DFT results

r2SCAN meta-GGA run on Cu6SnSi (Pmm2) finished: D(E_F) = 0.24 per eV per atom
r2SCAN meta-GGA run on Ba5Pd2Ga (I4/mcm) finished: D(E_F) = 0.59 per eV per atom
r2SCAN meta-GGA run on YMg8Zn4 (I4/mmm) finished: D(E_F) = 0.31 per eV per atom
r2SCAN meta-GGA run on LaNi4Cu (P-6m2) finished: D(E_F) = 0.74 per eV per atom